Simulation summary

Mg2WO5 [Cmcm] by HSE06 -> computed band gap 3.89 eV
SrMg2PtGe [I4mm] by r²SCAN -> volume 22.5 Å3/atom